{"compound": "Si(100)-(2×1), with one H on each dimer atom", "system": "etch step (*Si)2(*SiH)SiH + Cl2(g) → (*Si)(*SiH)SiHCl + *SiCl (Cl2 breaking the Si-Si back bond), 1.18 nm² cell", "method": "rev-vdW-DF2//r²SCAN+rVV10", "remark": "r2SCAN+rVV10 missed its lab check on barriers; a lower path may exist; other bonds change too; the saddle covers only part of the step", "activation energy from the adsorbed state [eV]": 0.38, "transition-state energy relative to the separated reactants [eV]": 0.09, "reverse activation energy [eV]": 2.11, "largest cumulative energy rise between any state and a later one on the reaction pathway [eV]": 0.38}
{"compound": "bare Cu(111)", "system": "reaction SiH2I2 → SiHI2* + H*, 0.88 nm² cell", "method": "rev-vdW-DF2//r²SCAN+rVV10", "remark": "r2SCAN+rVV10 missed its lab check on barriers; the adsorbed molecule has a nearly broken bond", "activation barrier from the adsorbed state [eV]": 1.25}
{"compound": "a-SiO2 slab with 4.1 surface OH per nm²", "system": "reaction C4H12NSi* + NH3 → C4H14N2Si + H* at a full inhibitor layer of bis(dimethylamino)dimethylsilane (bound by SiMe2(NMe2)2 + H* → SiC4H12N* + C2H7N; 2.1 per nm²), 1.45 nm² cell", "method": "optB88-vdW//r²SCAN+rVV10", "remark": "r2SCAN+rVV10 missed its lab check on layers' densities and losses; one patch of a glass that a learned potential made; the slab has a lower form", "activation barrier from the adsorbed state [eV]": 1.06, "transition-state energy relative to the separated reactants [eV]": 0.70, "reaction energy to the adsorbed products, relative to the separated reactants [eV]": 0.14, "net reaction energy with reactants and products at infinite separation [eV]": 1.40, "E_des of the gaseous product [eV]": 1.26}
{"compound": "phosphosilicate glass with one P to eight Si (modelled as Si32P4O74)", "system": "reaction Si-O + H2O → Si-OH + H-O of one molecule with one Si-O bond, at one 1.62 Å bond picked as typical, with the attacked Si bonded to 4 O, and the leaving O to 2 Si at an angle of 137° to the bond", "method": "r²SCAN+rVV10", "remark": "barely checked against measurements; the glass is a bond-switching model; probably about 0.2 eV too low, to judge by coupled cluster on molecules", "activation energy Ea from the lowest-energy pre-reaction state at the bond [eV]": 1.85}
{"compound": "Si0.5Ge0.5(100)-(2×1), with one H on each dimer atom", "system": "etch step (*Ge)2(*GeH)SiH + HCl(g) → (*Ge)2SiHCl + *GeH2 (HCl breaking the Si-Ge dimer bond), at a site where one Si atom starts bonded to H at 1.49, Ge at 2.38, Ge at 2.39, Ge at 2.44 Å, 1.22 nm² cell", "method": "rev-vdW-DF2//r²SCAN+rVV10", "remark": "r2SCAN+rVV10 missed its lab check on barriers; one random arrangement of the alloy", "activation energy from the adsorbed state [eV]": 1.20, "transition-state energy relative to the separated reactants [eV]": 1.07, "reverse activation energy [eV]": 1.85, "largest cumulative energy rise between any state and a later one on the reaction pathway [eV]": 1.20}
{"compound": "hydroxylated α-Al2O3(0001) with 15.3 bridging OH/nm²", "system": "reaction O-H* + SiMe3(NEt2) → O-SiMe3* + HNEt2 (first ligand exchange), 1.37 nm² cell", "method": "RPBE//r²SCAN+rVV10", "remark": "r2SCAN+rVV10 missed its lab check on barriers", "activation energy from the adsorbed state [eV]": 2.54, "transition-state energy relative to the separated reactants [eV]": 3.08, "Ea,rev (from adsorbed products) [eV]": 2.53, "energetic span δE, max(Ej − Ei) with state j after state i, desorption included [eV]": 3.08}
{"compound": "a-HfO2 slab with 6.7 surface OH per nm²", "system": "reaction Ru(EtCp)2 → Ru(EtCp)* + EtCp* (Ru(EtCp)2 = bis(ethylcyclopentadienyl)ruthenium), 1.19 nm² cell", "method": "rev-vdW-DF2//r²SCAN+rVV10", "remark": "r2SCAN+rVV10 missed its lab check on barriers; crowded by its periodic images; one patch of a glass that a learned potential made; the saddle may be that of another motion", "activation barrier from the adsorbed state [eV]": 3.31}
{"compound": "amorphous MoO3 with 4.1 × 10¹⁴ OH/cm² (model of Mo native oxide)", "system": "reaction Mo(CO)6 → Mo(CO)5* + CO, 1.46 nm² cell", "method": "HSE06-D3(BJ)//r²SCAN+rVV10", "remark": "r2SCAN+rVV10 missed its lab check on barriers; from a constrained structure, not a true saddle; one patch of a glass that a learned potential made", "activation barrier from the adsorbed state [eV]": 1.46, "transition-state energy relative to the separated reactants [eV]": 0.78}
{"compound": "pristine TiN(100)", "system": "reaction [C2H3O2]* + Hf(NMe2)4 → NMe2* + [C2H3O2]Hf(NMe2)3* (Hf(NMe2)4 = tetrakis(dimethylamido)hafnium) at a full inhibitor layer of acetic acid (bound by AcOH → C2H3O2* + ½ H2; 5.6 per nm²), 1.78 nm² cell", "method": "rev-vdW-DF2//r²SCAN+rVV10", "remark": "not checked against measurements; from a constrained structure, not a true saddle; its electronic state is in doubt", "activation barrier from the adsorbed state [eV]": 3.57}
{"compound": "β-Si3N4(0001) surface with 6.0 NH2 and 6.0 NH groups per nm²", "system": "etch step (*N)Si(OH)3 + HCOOH(g) → *NH + Si(OCHO)(OH)3(g) (HCOOH breaking the last Si-N back bond; once the site has reacted with 2 H2O), 1.50 nm² cell", "method": "HSE06-D3(BJ)//r²SCAN+rVV10", "remark": "r2SCAN+rVV10 missed its lab check on barriers", "activation energy from the adsorbed state [eV]": 1.74, "transition-state energy relative to the separated reactants [eV]": 0.84, "reverse activation barrier relative to the adsorbed products [eV]": 1.98}
{"compound": "bare W(110) slab", "system": "reaction Ru(PhEt)(Et-chd) → C16H21Ru* + H* (by C-H scission; Ru(PhEt)(Et-chd) = (1-ethyl-1,4-cyclohexadiene)(ethylbenzene)ruthenium), 1.13 nm² cell", "method": "r²SCAN+rVV10", "remark": "this method missed its lab check on barriers; crowded by its periodic images; the adsorbed molecule has a nearly broken bond", "activation barrier from the adsorbed state [eV]": 0.37}
{"compound": "otherwise hydrogen-covered silicon (001)-(2×1) surface", "system": "reaction Cl* + H* → HCl(g) (recombinative desorption) at the two atoms of one dimer (Si-Cl and C-H), 2.36 nm² cell", "method": "r²SCAN+rVV10", "remark": "this method missed its lab check on barriers; a lower path may exist", "activation energy Ea [eV]": 2.93, "Ea,rev (from adsorbed products) [eV]": 0.11, "energetic span δE, max(Ej − Ei) with state j after state i, desorption included [eV]": 3.21}